First-principles data

Formula	System	Method	Remark	Result
HCOOH* dissociation to COOH* + H* on N(CH3)2/Mo(321) with 3.6 N(CH3)2 species/nm²	1.11 nm² surface supercell	rev-vdW-DF2	this method missed its lab check on clean surfaces' barriers	energy barrier for the surface reaction from the adsorbed initial state 0.18 eV; Ea of the reverse step, with the products adsorbed apart as the reference 1.02 eV; ΔEa,app (covered − clean), with gas-phase reference states 0.15 eV
surface reaction CH3CH2I* → CH2CH2I* + H* over Ir(111) at a Me-amd coverage of 2.5 per nm²	1.61 nm² cell, Me-amd: N,N'-dimethylacetamidinate	rev-vdW-DF2	this method missed its lab check on clean surfaces' barriers	energy barrier for the surface reaction from the adsorbed initial state 0.81 eV; Ea of the reverse step, with the products adsorbed apart as the reference 0.95 eV; ETS relative to the gas-phase reactant 0.06 eV
the reaction H2O* → OH* + H* on Rh(211) precovered with 7.5 O per nm²	1.07 nm² cell	rev-vdW-DF2	this method missed its lab check on clean surfaces' barriers	energy barrier for the surface reaction from the adsorbed initial state 1.19 eV; Ea of the reverse step, with the products adsorbed apart as the reference 1.04 eV; ETS relative to the gas-phase reactant 0.63 eV; ΔEa,app (covered − clean), with gas-phase reference states 0.64 eV
the reaction Ru(CH2CHCH2)2(cod)* → Ru(CH2CHCH2)(cod)* + CH2CHCH2* on Ru(0001) precovered with 7.5 CO per nm²	1.59 nm² cell, cod: 1,5-cyclooctadiene	r2SCAN+rVV10//rev-vdW-DF2	the same calculation in rev-vdW-DF2 missed its lab check on clean surfaces' barriers; the barrier may be too high, as the path starts above the reactants' lowest state; the saddle has no imaginary mode on a rigid slab; a lower path may have been missed; the saddle is mainly another motion than the bond's breaking	energy barrier for the surface reaction from the adsorbed initial state 0.73 eV